optB86b-vdW run on RhOCl (Pmmn) finished: density = 5.26 g/cm³, energy above competing phases = 98 meV/atom, states at Fermi level = 0.03 per eV per atom